Calculated properties

Al9Ru2Y3 (space group Immm), neutral Al vacancy (8-fold site), cell size N_atoms = 28 by HSEsol (remark: doubtful: the average over energy may be far from the value at the Fermi level itself, and can even change the other way) => electronic density of states near the Fermi level (within about 0.4 eV) 0.405 states/eV per atom
PtSe2 (space group Pa-3) by r2SCAN meta-GGA => electronic density of states near the Fermi level (within about 0.4 eV) 0.608 states/eV per atom, Hill-averaged shear modulus G_H 39.45 GPa, E_Hill 107.0 GPa, elastic stiffness coefficient c11 176.4 GPa, elastic stiffness coefficient c12 96.98 GPa, elastic stiffness coefficient c44 39.26 GPa
Y2Sn3Sb (space group I41/amd), neutral Ne interstitial, 24-atom cell by r2SCAN meta-GGA => electronic density of states near the Fermi level (within about 0.4 eV) 0.283 states/eV per atom
Zr3Pt5 (space group P4/mmm) by HSE06 hybrid DFT => electronic density of states near the Fermi level (within about 0.4 eV) 0.342 states/eV per atom
Hf2RhAl3 (space group R-3m), Fe substituting for Rh, 1 in 4 by HSE06 hybrid DFT => electronic density of states near the Fermi level (within about 0.4 eV) 0.516 states/eV per atom, spin polarization near the Fermi level 1.13 %, total spin moment per cell 2.035 Bohr magnetons, highest spin magnetic moment among all atomic sites 3.084 Bohr magnetons
AlZnCa (space group C2/m) by DFT-LDA => electronic density of states near the Fermi level (within about 0.4 eV) 0.487 states/eV per atom
MgRh6Si4 (space group P-6m2), Sb substituting for Si (9-fold site), 1 in 12 by r2SCAN+SOC => electronic density of states near the Fermi level (within about 0.4 eV) 0.357 states/eV per atom
PbZr2O2 (space group I4/mmm), neutral B in an interstitial position, cell size N_atoms = 25 by r2SCAN meta-GGA => electronic density of states near the Fermi level (within about 0.4 eV) 0.289 states/eV per atom